First-principles data

compound & space group & system & functional & remark & result \\
\hline
Ga3AuSc4 & Pmm2 & neutral Ga-on-Sc antisite (GaSc) (next to 2 Au and 5 Ga), 32-atom cell, from the pure elements & HSE06 hybrid DFT & doubtful: it includes the strain energy of another functional's geometry & E_form 1.46 eV \\
MgH6Cu3O6Cl2 & P-3m1 & - & DFT (PBEsol) & - & computed largest eigenvalue gap in the neighborhood of the Fermi level 0.295 eV; computed gap between the highest occupied and lowest unoccupied levels 0.295 eV \\
AuCsTeSe2 & C2/c & (001)-oriented surface, 14.5 Å film & OFR2 & - & conduction band minimum below the vacuum level 3.17 eV \\
Al2Cr3TaC2 & P3m1 & - & r2SCAN meta-GGA & - & D(E) averaged from about 0.4 eV below to about 0.4 eV above E_F 0.674 states/eV per atom \\
ordered TaNiGe0.5Si0.5 & Pmc21 & (010)-oriented surface, 7.1 Å film & HSE06 hybrid DFT & - & D(E) averaged from about 0.2 eV below to about 0.2 eV above E_F 0.482 states/eV per atom \\
CrMo3Nb4 & P4/mmm & (110)-oriented surface, 4.5 Å film & r2SCAN meta-GGA & doubtful & electron work function 4.41 eV \\
A15 Nb3Sn & Pm-3n & - & vdW-DF3-opt2 & - & D(E) averaged from about 0.4 eV below to about 0.4 eV above E_F 1.156 states/eV per atom \\
BiPdBaSb & P21/m & neutral interstitial Pd (Pd_i), 32-atom cell, from the pure elements & optPBE-vdW & doubtful: it includes the strain energy of another functional's geometry & E_form 0.08 eV \\
Al3Ni2Mn & P4/mmm & (110)-oriented surface, 5.9 Å film & HSE06 hybrid DFT & doubtful & electron work function 4.76 eV \\
LaO & I-43m & (001) surface, 11.1 Å film & DFT (PBEsol) & - & electron work function 2.45 eV \\
ordered Mg0.2Hg0.8S0.2Te0.8 & I-4m2 & (100)-oriented surface, 6.8 Å film & PBEsol+D3 & doubtful: it includes the strain energy of another functional's geometry & γ_surf 0.42 J/m2 \\
Mg5Zr4 & I4/mmm & - & EAM (force field) & - & elastic stiffness constant C44 53.10 GPa; Poisson's ratio (Hill) 0.345; v_L (polycrystal) 5.362 km s⁻¹; transverse acoustic velocity v_T in polycrystalline form 2.608 km s⁻¹; Θ_D (elastic) 311.6 K \\